We ran DD-PBE0 on HSE06 geometries on the divacancy in carbon (Fd-3m, no. 227) (charge 0, spin 1, about C2 symmetry, nucleus: C with 4 C at 1.54 to 1.55 Å, 2.43 Å from the atom with the most spin, mean of 2 alike) (remark: the ground state is unsure; may be spin-contaminated) and found that its ¹³C Fermi contact term a is 13.9 MHz, its dipolar ¹³C hyperfine coupling constant T (A∥ = a_iso + 2T) is 2.02 MHz and its spin-up minus spin-down electron count in the atom's Voronoi cell is 0.031 electrons.
When a C-site vacancy adjacent to the H interstitial in beta-silicon carbide (3C polytype, charge 0, spin 1/2, about C2v symmetry, nucleus: C with 4 Si at 1.87 to 1.89 Å, 1.87 Å from the atom with the most spin, mean of 4 alike) is calculated with r2SCAN on HSE06 geometries (remark: in a test radical the isotropic part was over 25% off the all-electron value), the ¹³C Fermi contact term a is 9.24 MHz and the dipolar ¹³C hyperfine coupling constant T (A∥ = a_iso + 2T) is 2.11 MHz.